| Compound | Case | Theory | Remark | log10 of the rate coefficient for crossing the barrier, in s⁻¹, at 400 °C | log10 of the rate coefficient for crossing the barrier, in s⁻¹, at 600 °C | log10 of the rate coefficient for crossing the barrier, in s⁻¹, at 800 °C | log10 of the rate coefficient for crossing the barrier, in s⁻¹, at 1000 °C |
|---|---|---|---|---|---|---|---|
| otherwise clean Si(001)-2×1 | reaction CH2* → CH* + H* (decomposition of an adsorbed fragment; the group's H moves to a surface Si atom that is two bonds from its site) bridging the two atoms of one dimer (Si and Si), 2.36 nm² cell | transition-state theory on r2SCAN+rVV10 | this method missed its lab check on barriers | -2.9 | 0.8 | 3.1 | 4.8 |